- tetragonal Mn3NiSn8 (space group P422): PBEsol+DMFT (remark: not the ground state) maximum long-time d-shell magnetic moment in the paramagnetic phase 3.405 Bohr magnetons, instantaneous d-shell moment (maximum over sites) 3.571 Bohr magnetons
- tetragonal TiIr2In(110) surface (space group P4/mmm), 4.2 Å film: PBEsol+DMFT maximum long-time d-shell magnetic moment in the paramagnetic phase 0.082 Bohr magnetons, instantaneous d-shell moment (maximum over sites) 1.519 Bohr magnetons, quasi-particle mass in units of the bare band mass 1.023
- tetragonal Cs2CuMnCl6(100) surface (space group I4/mmm), 10.8 Å film: PBEsol+DMFT maximum long-time d-shell magnetic moment in the paramagnetic phase 4.813 Bohr magnetons, instantaneous d-shell moment (maximum over sites) 4.832 Bohr magnetons
- monoclinic Ca5VO6 (space group C2/m), S substitutional on O (site 1 of 2), 1 in 24: PBEsol+DMFT (remark: not the ground state) maximum long-time d-shell magnetic moment in the paramagnetic phase 2.940 Bohr magnetons, instantaneous d-shell moment (maximum over sites) 3.009 Bohr magnetons
- Mn4Al3, (001) film, about 10 Å thick ({100} on the underlying cubic axes): PBEsol+DMFT maximum long-time d-shell magnetic moment in the paramagnetic phase 0.666 Bohr magnetons, instantaneous d-shell moment (maximum over sites) 2.068 Bohr magnetons, quasi-particle mass in units of the bare band mass 1.623
- β1-Ni3Si, Re substitutional on Si, 25% Re: PBEsol+DMFT maximum long-time d-shell magnetic moment in the paramagnetic phase 0.052 Bohr magnetons, instantaneous d-shell moment (maximum over sites) 1.013 Bohr magnetons
- cubic Rh2NiGe (space group Fm-3m): PBEsol+DMFT maximum long-time d-shell magnetic moment in the paramagnetic phase 0.607 Bohr magnetons, instantaneous d-shell moment (maximum over sites) 1.188 Bohr magnetons
- cubic TiMnRuSi (space group F-43m): PBEsol+DMFT maximum long-time d-shell magnetic moment in the paramagnetic phase 0.861 Bohr magnetons, instantaneous d-shell moment (maximum over sites) 2.050 Bohr magnetons
- cubic Cs2TlTiCl6 (space group Fm-3m): PBEsol+DMFT maximum long-time d-shell magnetic moment in the paramagnetic phase 0.998 Bohr magnetons, instantaneous d-shell moment (maximum over sites) 1.393 Bohr magnetons
- tetragonal SrMnSb2 (space group P4/nmm): PBEsol+DMFT (remark: not the ground state) maximum long-time d-shell magnetic moment in the paramagnetic phase 3.480 Bohr magnetons, instantaneous d-shell moment (maximum over sites) 3.622 Bohr magnetons
- orthorhombic Nb3SiN(110) surface (space group Cmcm), 9.4 Å film: PBEsol+DMFT maximum long-time d-shell magnetic moment in the paramagnetic phase 0.164 Bohr magnetons, instantaneous d-shell moment (maximum over sites) 1.725 Bohr magnetons, quasi-particle mass in units of the bare band mass 1.107
- VTeI (space group P21/m), sheet, 1 layer: PBEsol+DMFT maximum long-time d-shell magnetic moment in the paramagnetic phase 2.248 Bohr magnetons, instantaneous d-shell moment (maximum over sites) 2.664 Bohr magnetons
- tetragonal YFeB (space group P4/nmm), neutral B vacancy defect, 24-atom cell: PBEsol+DMFT maximum long-time d-shell magnetic moment in the paramagnetic phase 0.841 Bohr magnetons, instantaneous d-shell moment (maximum over sites) 1.912 Bohr magnetons
- trigonal WMo2O8 (space group P-3m1): PBEsol+DMFT maximum long-time d-shell magnetic moment in the paramagnetic phase 0.097 Bohr magnetons, instantaneous d-shell moment (maximum over sites) 1.592 Bohr magnetons, quasi-particle mass in units of the bare band mass 1.070
- WVS3Se (space group Imm2): PBEsol+DMFT maximum long-time d-shell magnetic moment in the paramagnetic phase 0.526 Bohr magnetons, instantaneous d-shell moment (maximum over sites) 1.845 Bohr magnetons
- RhPdAs, film, in (10-10) orientation,, about 11 Å thick (on the ordered crystal's own axes), with Ni for the outermost Pd: PBEsol+DMFT maximum long-time d-shell magnetic moment in the paramagnetic phase 0.145 Bohr magnetons, instantaneous d-shell moment (maximum over sites) 1.183 Bohr magnetons, quasi-particle mass in units of the bare band mass 1.256
- Co2Al3 (space group I4/mmm), Cu substituting for Co, 1 in 10: PBEsol+DMFT maximum long-time d-shell magnetic moment in the paramagnetic phase 0.349 Bohr magnetons, instantaneous d-shell moment (maximum over sites) 1.349 Bohr magnetons
- cubic CrFe4Rh (space group F-43m), neutral antisite Fe on the Rh sublattice, 24-atom cell: PBEsol+DMFT maximum long-time d-shell magnetic moment in the paramagnetic phase 2.222 Bohr magnetons, instantaneous d-shell moment (maximum over sites) 2.630 Bohr magnetons
- ScVAu4 (space group P4/mmm), (110) surface, 9.7 Å film: PBEsol+DMFT maximum long-time d-shell magnetic moment in the paramagnetic phase 3.086 Bohr magnetons, instantaneous d-shell moment (maximum over sites) 3.316 Bohr magnetons
- trigonal ordered TaW0.5Mo2.5N4 (space group P3m1): PBEsol+DMFT maximum long-time d-shell magnetic moment in the paramagnetic phase 0.102 Bohr magnetons, instantaneous d-shell moment (maximum over sites) 1.676 Bohr magnetons
- cubic ZnSe, Ni substitutional on Zn, 12.5% Ni: PBEsol+DMFT maximum long-time d-shell magnetic moment in the paramagnetic phase 0.713 Bohr magnetons, instantaneous d-shell moment (maximum over sites) 1.109 Bohr magnetons
- rhombohedral AgCrTe2(11-20) surface (space group R-3m), 7.9 Å film: PBEsol+DMFT maximum long-time d-shell magnetic moment in the paramagnetic phase 3.843 Bohr magnetons, instantaneous d-shell moment (maximum over sites) 3.999 Bohr magnetons
- hexagonal Mn3Fe2Ge3 (space group P63/mcm), Os substitutional on Fe, 1 in 8: PBEsol+DMFT maximum long-time d-shell magnetic moment in the paramagnetic phase 3.157 Bohr magnetons, instantaneous d-shell moment (maximum over sites) 3.396 Bohr magnetons
- orthorhombic Ni6Cu7Al (space group Amm2), Zn substitutional on Ni (site 1 of 6), 16.7% Zn: PBEsol+DMFT maximum long-time d-shell magnetic moment in the paramagnetic phase 0.264 Bohr magnetons, instantaneous d-shell moment (maximum over sites) 1.015 Bohr magnetons
- rhombohedral Mn2Ni3Ge (space group R-3m), neutral Ge vacancy defect, 24-atom cell: PBEsol+DMFT maximum long-time d-shell magnetic moment in the paramagnetic phase 3.781 Bohr magnetons, instantaneous d-shell moment (maximum over sites) 3.891 Bohr magnetons
- cubic TiAl12(001) surface (space group Im-3), 3.8 Å film: PBEsol+DMFT maximum long-time d-shell magnetic moment in the paramagnetic phase 0.632 Bohr magnetons, instantaneous d-shell moment (maximum over sites) 1.764 Bohr magnetons, quasi-particle mass in units of the bare band mass 1.130
- Mg2RuCoSb2 (space group C2/c), Fe substituting for Co, 1 in 4: PBEsol+DMFT maximum long-time d-shell magnetic moment in the paramagnetic phase 1.932 Bohr magnetons, instantaneous d-shell moment (maximum over sites) 2.355 Bohr magnetons
- triclinic CsVSSe2(010) surface (space group P-1), 13.1 Å film: PBEsol+DMFT maximum long-time d-shell magnetic moment in the paramagnetic phase 1.428 Bohr magnetons, instantaneous d-shell moment (maximum over sites) 2.171 Bohr magnetons
- 1T-VS2, In substitutional on vanadium, 1 in 9: PBEsol+DMFT maximum long-time d-shell magnetic moment in the paramagnetic phase 0.670 Bohr magnetons, instantaneous d-shell moment (maximum over sites) 1.928 Bohr magnetons
- hexagonal LaNiSb(11-20) surface (space group P63/mmc), 8.7 Å film: PBEsol+DMFT maximum long-time d-shell magnetic moment in the paramagnetic phase 0.051 Bohr magnetons, instantaneous d-shell moment (maximum over sites) 0.968 Bohr magnetons
- trigonal ScFe8Al3 (space group P3m1), neutral antisite Sc on the Al sublattice (next to 3 Al, 12 Fe and 1 Sc), 36-atom cell: PBEsol+DMFT maximum long-time d-shell magnetic moment in the paramagnetic phase 1.211 Bohr magnetons, instantaneous d-shell moment (maximum over sites) 2.104 Bohr magnetons
- L12 TiIr3 (space group Pm-3m), La substitutional on Ti, 1 in 8: PBEsol+DMFT maximum long-time d-shell magnetic moment in the paramagnetic phase 0.051 Bohr magnetons, instantaneous d-shell moment (maximum over sites) 1.565 Bohr magnetons